Calculated properties

(001)-oriented KLiCu2Cl4 surface [I222, No. 23], 16.0 Å film; HSE; ionization potential: 6.3 eV
YbCuSb [P63/mmc], neutral Yb vacancy, 24-atom cell, from the pure elements; MACE-MPA-0 (machine-learned potential); defect formation energy: 3.2 eV